{"compound": "rhombohedral NiAl (nickel monoaluminide)", "space_group": "R3̄m", "system": "Ge-for-Al substitution, 1 of 16 replaced", "method": "PET-OMAD-S (machine-learned potential)", "substitution energy [eV]": 0.34}
{"compound": "trigonal InGaAlP₃", "space_group": "P3m1", "system": "Cd-for-In substitution, ε_biaxial = +1%, strain plane (0001) in the ordered-cell basis, doping level 1/4", "method": "r2SCAN+D4", "substitution energy [eV]": 1.16}
{"compound": "O3-type sodium thiochromite", "space_group": "R3̄m", "system": "P-for-S substitution, 1 of 14 replaced", "method": "GGA-PBEsol", "substitution energy [eV]": 2.01}
{"compound": "A15 Zr₃Au", "system": "Ag-for-Au substitution, 1 of 8 replaced", "method": "PET-OMat-S (machine-learned potential)", "substitution energy [eV]": 1.31}
{"compound": "AlGaP2", "space_group": "P-4m2", "system": "Si substituting for Al, 1 in 8", "method": "GGA-PBE", "substitution energy [eV]": 1.85}
{"compound": "trigonal ordered HfS₁.₅Se₀.₅", "space_group": "P3m1", "system": "As-for-S substitution (site 3 of 3), 1 of 12 replaced", "method": "PBE+D3(BJ)", "substitution energy [eV]": 2.67}
{"compound": "monoclinic Ge₃Sb₂Se₆", "space_group": "Cm", "system": "Si-for-Sb substitution (site 1 of 2), 1 of 6 replaced", "method": "PET-OMat-S (machine-learned potential)", "remark": "doubtful: it includes the strain energy of another functional's geometry", "substitution energy [eV]": 0.17}
{"compound": "hexagonal ordered W₀.₇₅Mo₀.₂₅Se₂", "space_group": "P6̄m2", "system": "Sb-for-W substitution (site 2 of 2), 1 of 9 replaced", "method": "LDA", "remark": "doubtful: it includes the strain energy of another functional's geometry", "substitution energy [eV]": 4.47}
{"compound": "Pb3ZrTi2O9", "space_group": "P4mm", "system": "N substituting for O (site 6 of 6), 1 in 18", "method": "SevenNet-0 (machine-learned potential)", "substitution energy [eV]": 4.26}
{"compound": "rhombohedral ordered Ba₀.₇₅Sr₀.₂₅Si₂", "space_group": "R32", "system": "Ge-for-Si substitution (site 2 of 2), 1 of 16 replaced", "method": "GGA-PBEsol", "substitution energy [eV]": -0.13}
{"compound": "monoclinic BaNaP₆", "space_group": "Cm", "system": "Ta-for-Na substitution, 1 of 4 replaced", "method": "r²SCAN", "remark": "doubtful: it includes the strain energy of another functional's geometry", "substitution energy [eV]": 1.41}
{"compound": "c-boron nitride", "system": "O-for-N substitution, 1 of 27 replaced", "method": "PBE+D3(BJ)", "remark": "doubtful: it includes the strain energy of another functional's geometry", "substitution energy [eV]": 2.23}
{"compound": "rhombohedral ordered In₀.₅Al₀.₅Sb", "space_group": "R3m", "system": "Mg-for-In substitution, 1 of 7 replaced", "method": "PET-OMat-S (machine-learned potential)", "substitution energy [eV]": -0.02}
{"compound": "NaZrAl4", "space_group": "Pm", "system": "Zn substituting for Al (site 1 of 4), 1 in 16", "method": "LDA", "remark": "doubtful: it includes the strain energy of another functional's geometry", "substitution energy [eV]": 0.21}
{"compound": "monoclinic AgAl₆", "space_group": "C2/m", "system": "Mg-for-Ag substitution, 1 of 4 replaced", "method": "PET-OMat-S (machine-learned potential)", "substitution energy [eV]": -0.02}
{"compound": "tetragonal ordered Mg₀.₅Zn₀.₅Al₂S₄", "space_group": "I4̄m2", "system": "Pb-for-Al substitution, 1 of 8 replaced", "method": "GGA-PBEsol", "substitution energy [eV]": 3.05}
{"compound": "Ag6InSn", "space_group": "P4/mmm", "system": "Ge substituting for In, 1 in 4", "method": "SevenNet-0 (machine-learned potential)", "substitution energy [eV]": 0.56}
{"compound": "Ga5P4As", "space_group": "Cm", "system": "Sn substituting for Ga (site 2 of 5), 1 in 15", "method": "PET-MAD-S 1.6+D3(BJ) (machine-learned potential)", "substitution energy [eV]": 1.12}
{"compound": "Bi₂Sb₄Se₆Te₃", "system": "P-for-Se substitution (next to 3 Sb) in a sheet, 1 of 12 replaced", "method": "PET-OMAD-S (machine-learned potential)", "substitution energy [eV]": 1.05}
{"compound": "trigonal CoAg₃Al₆", "space_group": "P3m1", "system": "Pb-for-Al substitution (next to 1 Co), 1 of 18 replaced", "method": "GGA-PBE", "substitution energy [eV]": 1.37}
{"compound": "rhombohedral CdPtF₆", "space_group": "R3̄", "system": "In-for-Pt substitution, 1 of 4 replaced", "method": "GGA-PBE", "substitution energy [eV]": -3.34}
{"compound": "trigonal Ga₅AlAs₆", "space_group": "P3m1", "system": "Zn-for-Ga substitution (site 3 of 5), 1 of 20 replaced", "method": "PET-OMat-S (machine-learned potential)", "substitution energy [eV]": 0.38}
{"compound": "tetragonal ordered PbZr₀.₅Ti₀.₅O₃", "space_group": "I4mm", "system": "F-for-O substitution (site 2 of 3), 1 of 18 replaced", "method": "SevenNet-0 (machine-learned potential)", "substitution energy [eV]": -0.73}
{"compound": "Ga2AlN3", "space_group": "Cmc21", "system": "Pb substituting for Al, 1 in 4", "method": "GGA-PBEsol", "substitution energy [eV]": 6.33}